r²SCAN shifted to the HSE06 gap run on KPaV2O8 (space group P-3m1) finished: refractive index at 589 nm (across c) = 1.92, refractive index at 589 nm (along c) = 2.00
r²SCAN run on MgNiGa2 (space group Cmcm) finished: mean Bader basin volume (Mg) = 6.2 Å³, mean Bader basin volume (Ni) = 17.7 Å³, mean Bader basin volume (Ga) = 18.5 Å³
r²SCAN run on Y2Au4Zn3Al (space group P-4m2) finished: colour CIELAB (L*) = 84, colour CIELAB (a*) = -2, colour CIELAB (b*) = 21, colour CIELAB (C*) = 21
r²SCAN run on TiTa2Se4 (space group C2/m, no. 12) finished: bulk modulus = 92 GPa